Simulation summary

α-FeSi2 on Si(001), with segregated N | r2SCAN with HSE06 band edges (remark: this method failed its lab check) | electron injection barrier 0.69 eV | hole injection barrier 0.43 eV
MgGa2O4(001) with a Mo(110) overlayer | r2SCAN+rVV10 with HSE06 band edges | electron injection barrier 1.21 eV
Rh2Ge on AlN(0001) | r2SCAN with HSE06 band edges (remark: this method failed its lab check) | electron injection barrier 2.54 eV | hole injection barrier 3.07 eV
AlN(000-1)/TiNi3 interface | r2SCAN with HSE06 band edges (remark: this method failed its lab check) | electron injection barrier 2.15 eV | hole injection barrier 3.46 eV
NbB2 on BeTe(001) | r2SCAN with HSE06 band edges (remark: this method failed a lab check: a barrier's change between two contacts on one III–V crystal; this method failed a lab check: a barrier's change between two nitrides or other such compounds on Si or Ge) | electron injection barrier 1.82 eV | hole injection barrier 0.59 eV
trigonal Ni2In3(01-11)/tetragonal Ba2OTe(001) | r2SCAN+rVV10 with HSE06 band edges (remark: this method failed a lab check: a barrier's change between two metals on one substrate) | electron injection barrier 0.63 eV | hole injection barrier 1.79 eV
single-layer PdSe2 supported on IrO2(110) | r2SCAN+rVV10 with HSE06 band edges (remark: this method failed a lab check: a barrier's change between two contacts, against spectra) | electron injection barrier 1.291 eV | hole injection barrier 0.954 eV
I4/mmm WSi2(001) on Fm-3m CaTe(100) | r2SCAN+rVV10 with HSE06 band edges (remark: this method failed a lab check: a barrier's change between two metals on one substrate) | electron injection barrier 0.45 eV | hole injection barrier 1.57 eV
cubic YIr2(100)/orthorhombic AlGaN2(100) [wurtzite (11-20)] | r2SCAN+rVV10 with HSE06 band edges (remark: this method failed a lab check: a barrier's change between two metals on one substrate) | electron injection barrier 2.12 eV | hole injection barrier 2.27 eV
tetragonal CuAl2(101)/cubic GaAs(110) | r2SCAN+rVV10 with HSE06 band edges (remark: this method failed a lab check: a barrier's change between two metals on one substrate) | electron injection barrier 0.58 eV | hole injection barrier 0.73 eV
YCu5 on Si(001) | r2SCAN with HSE06 band edges (remark: this method failed its lab check) | electron injection barrier 0.24 eV | hole injection barrier 0.88 eV
ZrIr3 on BeTe(001) | r2SCAN with HSE06 band edges (remark: this method failed its lab check) | electron injection barrier 1.81 eV | hole injection barrier 0.60 eV